r²SCAN+rVV10 predicts that the ordered In₀.₅Al₀.₅Te (1 1 0) surface in C2/c (remark: perhaps lowered by a distortion) has a surface formation energy of 0.31 J/m2.
HSE gives PbSe₂O₅ in C2/c a computed E_g^dir of 3.90 eV and a computed fundamental gap including spin–orbit effects of 3.73 eV.
r²SCAN gives ZrTaIr₂SnSb in P4̄m2 a crystal density of 12.13 g/cm³, an energy above the convex hull of competing phases of 15 meV per atom and a cohesive energy E_c of 6.47 eV atom⁻¹.
r²SCAN predicts that Na₄Pt₄Al₅ in I4/mmm has a crystal density of 5.64 g/cm³, an energy above the convex hull of competing phases of 473 meV per atom, a cohesive energy E_c of 3.76 eV atom⁻¹ and a N(E_F) of 0.31 per eV per atom.
r²SCAN+rVV10 gives the Sb₃Te₂S₂ (2 0 1̄) surface in C2/m a work function of 4.24 eV.
r²SCAN predicts that Ni₆Zn₃Al₂Ge₃ in Ia3̄ has a volume of 12.9 Å^3/atom.
r²SCAN+U+rVV10 predicts that Cu2TaO4Cl in P-1 has a crystal density of 6.63 g/cm³.
r²SCAN gives Ni4Mn4Ti7TaO24 in R3 a crystal density of 5.35 g/cm³, an energy above the convex hull of competing phases of 33 meV per atom, a cohesive energy E_c of 6.12 eV atom⁻¹ and a N(E_F) of 0.25 per eV per atom.